When cubic rubidium lithium lutetium chloride (Rb$_2$LiLuCl$_6$) (Fm$\bar{3}$m, no. 225) is calculated with HSE06, the computed VBM–CBM gap is 6.7 eV.
We ran r2SCAN on orthorhombic hafnium nickel silicide (Hf$_2$Ni$_2$Si$_3$) (Cmcm, no. 63) and found that its imaginary part of the interband dielectric function at 0.5 eV is 59, its imaginary part of the interband dielectric function at 0.75 eV is 41, its imaginary part of the interband dielectric function at 1 eV is 29, its imaginary part of the interband dielectric function at 1.25 eV is 27, its imaginary part of the interband dielectric function at 1.5 eV is 27 and its imaginary part of the interband dielectric function at 2 eV is 23.